DFT results

Compound & Symmetry & System & Functional & EA [eV] \\
\hline
AlP & P42/mnm & (001) surface, 3.9 Å film & PBEsol+D3(BJ) & 3.86 \\
(11-20)-oriented ordered Cd0.5Zn0.5S0.75Te0.25 surface & R3m & 4.0 Å thick layer & WC & 3.23 \\